First-principles data

With PBEsol, we obtain for RuPtPdCu in F-43m (on the lattice of FePtPdCu) a magnetic moment per atom of 0.4 μ_B/atom.

Calculations on VPt$_2$S$_6$ in #164 (under 8 GPa) with rev-vdW-DF2+SOC yield a magnetic moment per atom of 0.1 μ_B/atom.

Calculations on Mn$_5$Fe$_2$Ni$_7$ in #123 ((001) biaxial strain, ε = +2.4%) with r2SCAN yield a magnetic moment per atom of 2.3 μ_B/atom.

Calculations on SrMnSb$_2$ in #129 ((001) biaxial strain, ε = +1.5%) with r2SCAN+SOC yield a magnetic moment per atom of 0.0 μ_B/atom.